Relaxed structures from a DFT study of an ordered monolayer of the aminosilane C15H36N2Si (O-H* + R-SiMe2(NMe2) → O-SiMe2R* + HNMe2, R = 11-aminoundecyl) on hydroxylated α-Al2O3(0001), with 15.3 bridging OH per nm²

They can include metastable forms, forms that only their symmetry keeps from distorting, and reference structures, such as a clean host or a free molecule. Many lattices were held, and may come from another functional. Learned potentials proposed many of the starting structures, and made any amorphous part.

A slab (21 Al, 26 C, 67 H, 2 N, 36 O and 2 Si atoms), relaxed in rev-vdW-DF2 with the first 15 atoms held:
154
Lattice="2.6948 7.7793 0 -5.3896 6.2234 0 0 0 48" pbc="T T F"
Al -0.897 4.668 1
Al -5.389 6.224 1
Al -1.796 9.335 1
O -0.621 3.009 1.137
O -2.472 5.258 1.137
O 0.401 5.737 1.137
O -4.091 7.293 1.137
O -1.519 7.677 1.137
O 1.121 8.369 1.137
O -3.37 9.925 1.137
O -0.498 10.404 1.137
O -2.417 12.344 1.137
Al 0.899 2.594 2.002
Al -3.592 4.149 2.002
Al 0.001 7.261 2.002
Al -1.795 2.074 2.299
Al 1.798 5.189 2.3
Al -2.695 6.743 2.301
O -0.217 1.621 3.302
O -2.194 3.668 3.286
O 0.622 4.046 3.294
O -3.878 5.6 3.309
O -1.113 6.292 3.3
O 1.403 6.784 3.297
O -3.088 8.335 3.294
O -0.281 8.711 3.304
O -2.017 10.963 3.304
Al 0 0.004 4.198
Al -0.896 4.663 4.164
Al -1.794 9.339 4.182
Al -3.598 4.155 4.644
Al 0.002 7.259 4.641
Al -4.484 8.81 4.635
O -0.619 3.237 5.48
O -2.272 5.146 5.482
O 0.247 5.638 5.505
O -4.266 7.193 5.514
O -1.528 7.899 5.518
O 1.31 8.247 5.518
O -3.177 9.795 5.506
O -0.673 10.298 5.489
O -2.445 12.567 5.531
Al -1.783 2.084 6.41
Al -2.683 6.739 6.448
Al -3.571 11.384 6.441
Al -0.903 4.691 6.743
Al 2.657 7.785 6.824
Al -1.797 9.331 6.785
O -3.834 5.756 7.543
O -0.379 1.597 7.641
H 0.375 2.23 7.597
O 0.65 4.208 7.576
O -1.272 6.221 7.629
H -0.542 6.882 7.65
O -0.216 8.872 7.584
O -2.193 10.88 7.636
O -2.042 3.579 7.666
H -1.444 11.521 7.654
O -2.838 8.249 7.849
O 1.61 6.735 7.947
H -1.646 3.27 8.501
H 0.793 4.414 8.513
H -3.61 5.817 8.484
H -0.077 9.099 8.517
Si -2.826 8.204 9.524
Si 1.643 6.679 9.623
H 0.153 2.632 9.687
H -2.339 5.711 9.676
H -1.367 11.962 9.748
H -0.307 4.987 9.932
H -1.026 9.908 9.93
H -4.024 6.166 10.07
H 1.323 9.217 10.081
H 1.253 3.926 10.215
C -2.978 6.456 10.164
C -4.308 9.078 10.22
H -0.52 8.274 10.277
C -2.289 11.963 10.332
H -0.676 6.579 10.433
C -1.341 8.976 10.424
H -2.586 10.923 10.425
C 0.131 5.848 10.455
C 1.693 8.317 10.581
H 0.013 0.753 10.921
H -2.778 6.407 11.239
H -4.442 8.799 11.276
H -2.065 12.339 11.345
H 1.098 8.168 11.497
C 0.398 5.482 11.933
H -0.789 3.671 12.023
C -1.443 9.259 11.952
H 1.355 4.947 12.05
H -2.048 10.162 12.13
H -0.43 9.514 12.321
H -1.675 5.109 12.519
H 0.518 6.409 12.527
H -3.068 7.958 12.499
C -0.687 4.618 12.586
H -1.484 7.196 12.604
C -2.023 8.135 12.807
H 0.654 3.904 14.13
C -0.374 4.313 14.051
H -1.276 2.353 14.182
C -2.043 8.335 14.325
H -2.393 3.682 14.513
H -2.714 6.296 14.494
H -0.366 5.26 14.628
H -4.006 7.49 14.583
H -2.395 9.353 14.584
C -1.355 3.334 14.692
H -1.023 8.24 14.741
C -2.974 7.28 14.932
C -1.145 3.147 16.195
H -3.778 5.122 16.31
H 0.751 8.922 16.334
H -0.101 2.833 16.39
H -5.014 6.368 16.495
C -2.996 7.126 16.452
H -0.453 10.199 16.532
H -1.27 4.124 16.704
H -1.988 6.847 16.816
C 0.583 9.913 16.802
C -4.014 6.058 16.856
H -3.245 8.091 16.935
H -2.22 11.543 18.036
H 1.946 6.578 18.229
C -4.105 5.74 18.347
C 0.674 9.777 18.321
H -0.156 7.782 18.476
H -1.357 9.076 18.492
H -1.001 1.682 18.613
C -2.47 12.449 18.623
H -3.12 5.396 18.719
H -2.175 2.991 18.787
H -4.345 6.659 18.916
C -0.357 8.795 18.876
H -3.487 10.124 19.632
H 0.707 5.166 19.916
C -2.634 12.059 20.091
C -3.718 10.987 20.285
H -2.452 8.029 20.38
C -0.416 8.752 20.401
H -1.673 11.685 20.491
H -1.243 6.773 20.712
H -2.894 12.953 20.692
H 0.565 8.441 20.81
H -0.602 9.77 20.789
C -1.512 7.83 20.926
N 1.47 4.252 21.639
H -3.098 9.961 21.981
H 1.289 5.016 22.294
N -1.772 8.097 22.35
H -2.494 7.469 22.712
H -0.929 7.934 22.906

A slab (21 Al, 26 C, 67 H, 2 N, 36 O and 2 Si atoms), relaxed in rev-vdW-DF2 with the first 15 atoms held:
154
Lattice="2.6948 7.7793 0 -5.3896 6.2234 0 0 0 48" pbc="T T F"
Al -0.897 4.668 1
Al -5.389 6.224 1
Al -1.796 9.335 1
O -0.621 3.009 1.137
O -2.472 5.258 1.137
O 0.401 5.737 1.137
O -4.091 7.293 1.137
O -1.519 7.677 1.137
O 1.121 8.369 1.137
O -3.37 9.925 1.137
O -0.498 10.404 1.137
O -2.417 12.344 1.137
Al 0.899 2.594 2.002
Al -3.592 4.149 2.002
Al 0.001 7.261 2.002
Al -1.795 2.077 2.299
Al 1.797 5.188 2.3
Al -2.695 6.741 2.299
O -0.222 1.627 3.305
O -2.192 3.67 3.293
O 0.614 4.045 3.302
O -3.877 5.598 3.307
O -1.114 6.29 3.298
O 1.405 6.783 3.299
O -3.092 8.334 3.284
O -0.276 8.713 3.294
O -2.012 10.961 3.302
Al 0.001 0.007 4.195
Al -0.899 4.67 4.184
Al -1.794 9.329 4.163
Al 0.891 2.594 4.639
Al 0.009 7.262 4.638
Al -0.898 11.925 4.642
O -0.636 3.236 5.522
O -2.279 5.138 5.503
O 0.233 5.641 5.508
O -4.275 7.186 5.491
O -1.521 7.901 5.478
O 1.308 8.243 5.529
O -3.171 9.806 5.476
O -0.653 10.301 5.503
O -2.437 12.568 5.53
Al -2.69 6.748 6.402
Al -3.575 11.389 6.421
Al -1.775 2.071 6.469
Al -1.796 9.351 6.742
Al -0.921 4.681 6.792
Al 2.668 7.772 6.819
O 0.672 4.243 7.548
H 0.387 2.176 7.645
O -3.819 5.75 7.565
O -1.286 6.253 7.63
H -0.532 6.889 7.633
O -0.256 8.856 7.594
O -2.175 10.893 7.609
H -1.452 11.563 7.625
O -0.381 1.558 7.655
O -2.95 8.246 7.657
O -1.982 3.564 7.842
O 1.635 6.74 7.956
H 0.907 4.311 8.483
H -3.643 5.926 8.502
H -2.576 7.94 8.503
H -0.136 9.069 8.533
Si -1.884 3.546 9.521
H 0.527 2.737 9.632
Si 1.687 6.714 9.628
H -2.17 6.003 9.68
H -3.108 10.428 9.78
H -4.453 6.823 9.977
H -0.79 7.391 10.014
H -1.135 9.778 9.966
C -0.132 3.444 10.143
H 0.283 4.447 10.065
H -3.646 5.112 10.149
C -2.562 5.131 10.211
H 0.415 9.048 10.314
C -0.156 9.97 10.432
C -3.001 11.353 10.351
C 0.02 0.293 10.499
H -0.58 1.202 10.482
C 0.028 6.883 10.536
H -1.931 11.502 10.457
H -0.343 5.907 10.853
H -0.106 3.213 11.213
H -2.319 5.237 11.279
H -3.418 11.202 11.362
H 0.227 7.437 11.469
C -5.054 6.208 11.98
C -0.412 10.157 11.959
H -1.233 10.877 12.104
H -1.938 12.976 12.113
H -3.077 7.076 12.206
H -4.382 8.243 12.343
H -1.551 3.795 12.44
H -0.802 9.198 12.357
C -4.093 7.215 12.624
H 2.085 7.758 12.557
H -1.112 2.129 12.803
C -1.947 2.847 12.838
C -4.047 7.13 14.15
C -2.316 3.113 14.302
H -3.369 9.174 14.286
H -1.306 5.011 14.373
H -0.629 11.35 14.359
H 0.313 1.029 14.544
H -3.718 6.122 14.469
H -2.087 7.984 14.527
H -0.278 3.644 14.812
C -3.147 8.2 14.769
C -1.296 4.06 14.944
H 0.318 9.943 14.869
C -3.31 8.36 16.281
H -2.701 10.432 16.27
C -1.525 4.373 16.42
H -0.73 6.383 16.351
H -4.379 8.537 16.513
H -2.573 4.698 16.572
H -1.401 9.304 16.661
H 0.469 5.152 16.769
H -3.039 7.417 16.794
C -2.475 9.51 16.841
C -0.581 5.458 16.945
H -1.402 3.45 17.022
H -0.111 7.825 18.322
C -2.688 9.777 18.33
H -2.07 11.851 18.294
C -0.783 5.774 18.426
H -3.756 10 18.52
H -1.849 6.02 18.599
H -0.762 10.703 18.588
H 1.15 6.684 18.811
C -1.817 10.923 18.843
C 0.078 6.927 18.945
H -2.461 8.859 18.907
H -0.581 4.866 19.027
H 0.307 9.346 20.242
C -1.916 11.159 20.35
H -2.62 4.209 20.389
C -0.212 7.263 20.407
H -3.909 5.427 20.46
H -1.296 7.435 20.54
H -2.944 11.476 20.616
C -3.607 4.424 20.835
H 1.619 8.336 20.865
C 0.521 8.503 20.923
H -1.734 10.213 20.89
H 0.039 6.394 21.048
N -3.448 4.365 22.298
N 0.051 8.874 22.262
H 0.112 9.882 22.443
H -2.874 5.145 22.63
H -1.663 12.233 22.758
H 0.555 8.376 22.996

A slab (21 Al, 26 C, 67 H, 2 N, 36 O and 2 Si atoms), relaxed in rev-vdW-DF2 with the first 15 atoms held:
154
Lattice="2.6948 7.7793 0 -5.3896 6.2234 0 0 0 48" pbc="T T F"
Al -0.897 4.668 1
Al -5.389 6.224 1
Al -1.796 9.335 1
O -0.621 3.009 1.137
O -2.472 5.258 1.137
O 0.401 5.737 1.137
O -4.091 7.293 1.137
O -1.519 7.677 1.137
O 1.121 8.369 1.137
O -3.37 9.925 1.137
O -0.498 10.404 1.137
O -2.417 12.344 1.137
Al 0.899 2.594 2.002
Al -3.592 4.149 2.002
Al 0.001 7.261 2.002
Al -1.795 2.078 2.3
Al 1.795 5.186 2.302
Al -2.693 6.742 2.299
O -0.222 1.629 3.308
O -2.188 3.673 3.3
O 0.61 4.043 3.314
O -3.872 5.6 3.301
O -1.116 6.287 3.307
O 1.403 6.776 3.29
O -3.092 8.337 3.285
O -0.277 8.712 3.29
O -2.013 10.96 3.298
Al -0.9 4.671 4.216
Al -5.386 6.223 4.178
Al -1.795 9.332 4.16
Al 0.896 2.604 4.644
Al -3.593 4.152 4.639
Al 0.004 7.242 4.631
O -2.287 5.127 5.53
O 0.222 5.631 5.523
O -4.268 7.19 5.486
O -1.516 7.91 5.474
O 1.317 8.229 5.489
O -3.177 9.818 5.488
O -0.648 10.306 5.488
O -2.425 12.572 5.51
O -0.648 3.238 5.554
Al -2.682 6.759 6.402
Al 0.92 9.797 6.38
Al -3.583 11.418 6.457
Al -1.799 9.362 6.74
Al -5.384 6.229 6.786
Al -0.953 4.671 6.875
O -0.41 1.577 7.612
H 0.344 2.212 7.638
O 0.658 4.237 7.6
O -3.811 5.77 7.58
O -1.298 6.288 7.619
H -0.541 6.918 7.604
O -0.232 8.898 7.564
O -2.154 10.898 7.6
H -1.422 11.556 7.641
O -2.944 8.259 7.66
O 1.65 6.697 7.816
O -1.986 3.699 8.08
H 0.882 4.27 8.543
H -3.62 5.946 8.514
H -2.56 7.928 8.494
H -0.071 9.204 8.472
Si 1.659 6.625 9.49
Si -1.921 3.539 9.742
H -0.71 7.505 9.698
H -3.27 10.31 9.838
H -0.411 1.149 9.877
H 0.523 2.782 9.855
H -0.581 5.79 9.934
H -1.122 9.551 9.867
H -4.374 6.422 9.997
C -0.079 6.732 10.135
H -1.919 11.362 10.052
C -2.989 11.292 10.224
C -0.039 0.221 10.311
C -0.202 9.828 10.395
C -0.204 3.339 10.455
H 0.431 8.948 10.496
H 0.225 4.3 10.733
H -2.323 5.887 10.72
H -3.703 4.833 10.874
C -2.616 4.854 10.947
H -0.041 6.884 11.224
H -3.16 11.292 11.317
H -0.344 2.793 11.396
H -0.528 10.087 11.415
H -3.984 8.122 11.698
C -0.063 0.305 11.858
H 1.685 8.557 12.183
H -2.764 13.304 12.326
C -2.273 4.539 12.445
H -3.379 6.669 12.448
C -4.256 7.326 12.411
H -2.021 3.473 12.595
H -0.176 5.077 12.637
H -1.292 6.441 12.709
H -3.188 4.695 13.049
C -1.154 5.397 13.042
H -3.238 9.733 13.428
H 0.038 2.333 13.845
C -4.418 7.958 13.794
H -2.286 8.304 13.834
C -3.212 8.852 14.102
H 0.03 7.279 14.451
C -1.059 5.423 14.568
H 1.056 5.856 14.627
H -4.515 7.171 14.569
H -0.936 4.401 14.975
H -2.004 5.816 14.993
C 0.114 6.313 14.99
H -1.985 11.143 15.173
H -0.969 9.716 15.434
C -3.095 9.318 15.55
C -1.887 10.227 15.791
H -4.021 9.847 15.851
H 1.337 8.434 16.133
H -3.022 8.433 16.212
H 2.365 7.023 16.401
C 0.245 6.611 16.483
H -0.683 7.095 16.848
C 1.442 7.523 16.757
H -3.304 4.676 16.968
H 0.347 5.668 17.054
H -2.286 3.243 17.165
C -1.714 10.609 17.259
C -3.208 3.732 17.54
H 0.012 1.948 17.635
H -2.633 11.107 17.622
H -1.616 9.686 17.861
H -4.334 6.818 18.079
C 1.631 7.95 18.213
C 0.125 1.123 18.368
H 0.712 8.454 18.572
H -0.916 4.322 18.892
H -1.824 5.833 18.882
H 1.768 7.061 18.857
H -4.053 9.655 18.938
C -3.048 4.04 19.029
H -3.939 4.578 19.405
C -1.782 4.835 19.351
H -0.322 10.865 19.591
H -2.991 8.447 19.657
C 0.291 1.731 19.761
C -3.952 8.978 19.805
H -0.65 2.234 20.05
H -4.928 7.161 20.513
N -1.499 5.024 20.783
N -3.841 9.819 20.996
H 0.722 4.196 21.093
H -2.105 5.749 21.174
H -1.727 4.165 21.294
H -3.767 9.252 21.844

A slab (28 Al, 26 C, 70 H, 2 N, 48 O and 2 Si atoms), relaxed in rev-vdW-DF2 with the first 20 atoms held:
176
Lattice="-8.9827 3.1117 0 -2.6948 -7.7793 0 0 0 48" pbc="T T F"
Al -3.592 -3.111 1
Al -8.084 -1.556 1
Al 0.001 0 1
Al -4.49 1.556 1
O -4.269 -7.189 1.137
O -8.76 -5.633 1.137
O -5.887 -5.154 1.137
O -3.316 -4.77 1.137
O -10.379 -3.598 1.137
O -7.807 -3.214 1.137
O -5.167 -2.522 1.137
O -2.294 -2.043 1.137
O -9.658 -0.966 1.137
O -6.785 -0.487 1.137
O -4.214 -0.102 1.137
O -8.705 1.453 1.137
Al -1.796 -5.186 2.002
Al -6.287 -3.63 2.002
Al -2.694 -0.518 2.002
Al -7.185 1.038 2.002
Al -4.49 -5.703 2.303
Al -8.983 -4.149 2.299
Al -0.899 -2.594 2.298
Al -5.386 -1.037 2.3
O -2.907 -6.163 3.302
O -7.408 -4.597 3.295
O -4.891 -4.102 3.304
O -2.079 -3.733 3.295
O -9.382 -2.56 3.294
O -6.563 -2.177 3.299
O -3.813 -1.492 3.304
O -1.298 -1.009 3.298
O -8.299 0.07 3.295
O -5.783 0.561 3.299
O -2.98 0.929 3.297
O -7.468 2.49 3.3
Al -7.188 -6.216 4.175
Al -3.585 -3.114 4.195
Al -8.085 -1.556 4.163
Al -0.003 -0.011 4.182
Al -6.286 -3.617 4.644
Al -10.781 -2.083 4.641
Al -2.702 -0.521 4.639
Al -7.181 1.041 4.641
O -6.075 -5.271 5.466
O -3.329 -4.553 5.48
O -10.548 -3.716 5.538
O -7.809 -2.983 5.494
O -2.507 -2.138 5.526
O -9.478 -1.067 5.475
O -6.957 -0.594 5.488
O -4.218 0.093 5.525
O -1.376 0.472 5.482
O -8.694 1.681 5.513
O -5.894 2.038 5.528
O -4.979 -2.618 5.559
Al -4.494 -5.715 6.391
Al -0.916 -2.588 6.433
Al -8.964 -4.134 6.477
Al -5.401 -1.039 6.47
Al -8.107 -1.515 6.729
Al -7.173 -6.21 6.763
Al -11.645 -4.66 6.785
Al -3.597 -3.11 6.821
O -5.634 -6.652 7.648
O -3.093 -6.198 7.603
O -7.566 -4.66 7.621
O -4.794 -4.253 7.602
O -2.043 -3.554 7.635
O -9.247 -2.611 7.635
O -6.598 -1.99 7.649
O -1.192 -1.074 7.616
O -8.487 0.024 7.608
H -7.715 0.633 7.626
H -1.84 -4.518 7.688
H -6.805 -4.032 7.652
H -2.719 0.165 7.657
O -5.632 0.453 7.65
O -10.187 -5.04 7.87
O -4.014 -1.669 7.933
H -3.506 -6.343 8.47
H -4.66 -4.543 8.518
H -8.942 -2.841 8.529
H -1.012 -1.461 8.49
H -6.566 -1.666 8.564
H -5.298 0.29 8.551
Si -10.138 -5.021 9.549
Si -3.932 -1.686 9.609
H -5.808 -3.406 9.778
H -7.054 0.328 9.819
H -8.736 0.667 9.838
H -7.66 -4.988 9.948
H -1.808 -3.03 9.862
H -3.517 0.784 9.949
H -2.174 -5.9 10.083
H -3.466 -7.145 10.171
H -8.318 -3.363 10.225
H -1.557 -1.289 10.229
C -7.786 1.034 10.249
C -8.53 -4.442 10.324
C -2.253 -2.137 10.319
C -11.378 -3.835 10.357
C -4.188 0.024 10.379
H -5.208 0.433 10.415
C -5.209 -2.818 10.493
H -3.87 -4.446 11.028
H -5.935 -2.155 11.006
H -8.637 -4.628 11.408
H -11.235 -3.917 11.449
H -2.362 -2.304 11.402
H -3.901 -0.127 11.436
C -4.585 -3.77 11.537
H -7.85 -1.285 11.45
H -6.341 -5.04 11.652
H -9.423 -0.591 11.828
C -7.811 0.844 11.774
C -8.353 -0.55 12.11
H -6.794 0.962 12.2
H -4.397 -6.411 12.285
C -5.58 -4.624 12.332
H -3.976 -3.197 12.26
H -8.438 1.612 12.267
H -8.443 -3.062 12.918
C -4.893 -5.786 13.051
H -6.126 -3.986 13.054
H -2.148 -0.727 13.277
H -4.066 0.921 13.295
H -9.907 -2.348 13.599
C -8.194 -1.023 13.553
H -4.079 -5.407 13.7
C -8.808 -2.413 13.736
H -7.116 -1.058 13.812
C -5.83 -6.679 13.869
C -2.491 -0.245 14.215
H -8.638 -5.096 14.269
H -2.414 -3.03 14.324
H -8.657 -0.301 14.253
H -4.325 -1.383 14.378
H -6.143 -6.16 14.794
H -1.572 -0.069 14.81
H -10.133 -4.51 15.002
C -3.402 -1.212 14.971
C -9.032 -4.522 15.131
C -8.494 -3.094 15.065
H -7.395 -3.12 15.206
C -2.736 -2.556 15.273
H -2.592 -5.335 15.464
H -4.543 -3.733 15.457
H -6.085 0.57 15.515
H -8.899 -2.501 15.906
H -1.808 -2.377 15.852
H -3.73 -0.746 15.92
C -3.631 -3.524 16.051
C -8.674 -5.254 16.424
C -2.93 -4.839 16.396
H -7.558 1.046 16.366
C -6.452 1.072 16.431
H -2.842 -7.539 16.625
H -4.754 -5.976 16.618
H -7.573 -5.231 16.557
H -6.144 -1.633 16.664
H -2.016 -4.636 16.984
H -3.973 -3.036 16.984
C -3.81 -5.805 17.183
H -9.107 -4.714 17.287
N -3.079 -7.043 17.49
H -7.581 -1.183 17.602
C -6.469 -1.171 17.613
C -5.991 0.276 17.651
H -4.886 0.284 17.708
H -0.962 0.1 18.044
H -4.096 -5.337 18.141
H -6.355 0.764 18.575
H -6.227 -2.919 18.682
N -5.883 -1.956 18.708
H -6.168 -1.571 19.613

A slab (28 Al, 26 C, 70 H, 2 N, 48 O and 2 Si atoms), relaxed in rev-vdW-DF2 with the first 20 atoms held:
176
Lattice="8.9827 -3.1117 0 -1.7965 9.3351 0 0 0 48" pbc="T T F"
Al 4.492 -1.556 1
Al 0.001 0 1
Al 3.594 3.112 1
Al -0.897 4.668 1
O 7.409 -2.522 1.137
O 2.917 -0.966 1.137
O 5.79 -0.487 1.137
O 8.362 -0.103 1.137
O 1.299 1.069 1.137
O 3.871 1.453 1.137
O 6.511 2.146 1.137
O 2.019 3.702 1.137
O 4.892 4.181 1.137
O 7.464 4.565 1.137
O 0.401 5.737 1.137
O 2.972 6.121 1.137
Al 5.39 1.038 2.002
Al 0.899 2.593 2.002
Al 4.492 5.705 2.002
Al 0.001 7.261 2.002
Al 7.185 -1.037 2.301
Al 2.697 0.521 2.302
Al 6.287 3.63 2.3
Al 1.797 5.187 2.298
O 4.277 0.068 3.313
O 6.785 0.551 3.294
O -0.218 1.621 3.303
O 2.297 2.113 3.3
O 5.101 2.486 3.301
O 0.618 4.043 3.294
O 3.369 4.738 3.302
O 5.889 5.229 3.296
O -1.114 6.292 3.289
O 1.404 6.779 3.297
O 4.208 7.158 3.303
O -0.277 8.716 3.294
Al 0.006 -0.001 4.171
Al 8.083 1.554 4.165
Al 3.591 3.116 4.188
Al 2.695 7.776 4.192
Al 5.383 1.033 4.65
Al 0.892 2.595 4.64
Al 4.492 5.707 4.639
Al 0.006 7.265 4.634
O 7.573 -2.619 5.529
O 5.616 -0.608 5.536
O 8.353 0.126 5.491
O 1.125 0.971 5.513
O 3.846 1.668 5.531
O 6.701 2.048 5.469
O 2.198 3.576 5.523
O 4.697 4.071 5.485
O 7.456 4.799 5.474
O 0.222 5.631 5.484
O 2.99 6.343 5.529
O 1.316 8.251 5.498
Al 6.286 3.639 6.394
Al 1.802 5.182 6.427
Al 7.19 -1.017 6.472
Al 2.701 0.493 6.458
Al 8.068 1.6 6.746
Al 8.96 -3.079 6.755
Al 4.497 -1.555 6.805
Al 3.562 3.1 6.804
O 8.587 -1.526 7.644
O 1.513 -0.467 7.586
O 6.91 0.491 7.61
H 4.832 0.632 7.648
H 0.325 2.261 7.621
O 5.158 2.649 7.557
O 0.624 4.196 7.597
O 6.011 5.128 7.627
O 1.503 6.667 7.626
O 4.078 -0.007 7.654
O 7.674 3.127 7.662
O 3.187 4.658 7.67
H 3.982 5.243 7.677
H -0.54 6.859 7.673
O 5.965 -1.927 7.898
O 2.52 2.007 7.883
H 1.704 -0.33 8.527
H 7.131 0.303 8.537
H 5.367 2.839 8.483
H 0.755 4.428 8.53
H 6.383 4.825 8.474
H 1.789 6.406 8.517
Si 6.031 -1.94 9.577
Si 2.542 1.948 9.554
H 8.467 -2.406 9.722
H 5.042 0.266 9.815
H 0.169 2.651 9.814
H 3 -0.542 9.919
H 2.745 5.382 9.924
H 4.984 2.292 10.02
H 4.067 3.804 9.955
H 7.715 0.761 10.198
H 5.724 5.488 10.194
C 2.351 0.231 10.348
C 4.05 2.772 10.349
C 1.117 2.897 10.304
H 1.274 3.987 10.285
C 2.82 6.394 10.348
C 5.784 6.583 10.259
H 1.828 6.88 10.339
H 1.309 -0.13 10.384
C 5.768 -0.261 10.452
C 6.871 0.711 10.906
H 6.474 1.741 10.918
H 7.684 -2.5 11.329
H 5.191 -0.548 11.356
H 2.654 0.36 11.404
H 1.027 2.612 11.365
H 3.083 6.285 11.415
H 6.019 3.786 11.632
H 0.125 4.853 11.817
C 4.118 2.822 11.893
H 4.722 4.873 12.103
H 7.971 -0.517 12.339
C 7.453 0.46 12.3
H 4.403 1.827 12.286
H 3.134 3.061 12.338
C 5.149 3.877 12.313
C -0.561 4.696 12.668
H 7.858 2.53 12.76
H 6.628 0.402 13.039
H -1.492 7.924 13.006
H 2.056 5.378 13.096
C 5.694 3.875 13.74
H 6.328 5.941 13.693
H 0.955 6.548 13.818
H 0.728 3.482 13.928
C 0.284 4.499 13.926
C 6.788 4.946 13.854
H 6.111 2.879 13.982
C 1.399 5.544 13.97
H 2.146 -0.386 14.156
H 4 6.387 14.236
H 4.888 4.061 14.473
H 1.052 0.813 14.849
H -0.349 4.561 14.832
H 2.911 7.608 14.897
C 1.524 -0.171 15.049
H 4.114 0.722 15.139
C 3.368 6.622 15.116
C -1.371 8.099 15.143
C 2.259 5.574 15.229
H 7.757 -1.713 15.345
H -0.909 7.107 15.323
H 2.705 4.576 15.407
H 3.087 1.973 15.853
H 6.634 -0.531 16.029
H 6.113 1.871 15.984
H 6.959 5.192 16.012
C 3.547 0.986 16.055
H 1.63 5.789 16.115
C 7.118 -1.506 16.227
C 2.438 -0.048 16.268
C 4.253 6.744 16.355
H 1.096 8.301 16.488
H 0.499 2.855 16.574
H 4.732 5.767 16.562
H 5.166 3.125 16.808
C 5.628 2.124 16.945
H 1.844 0.229 17.159
C 4.523 1.111 17.227
H 3.617 6.959 17.236
H 4.98 0.128 17.442
C 8.003 -1.375 17.472
N -0.015 2.837 17.46
H -0.531 3.722 17.54
H 8.544 -2.327 17.633
H 7.291 2.911 17.878
N 6.67 2.104 17.984
H 3.969 1.41 18.138
H 7.36 -1.236 18.359
H 6.246 2.189 18.913
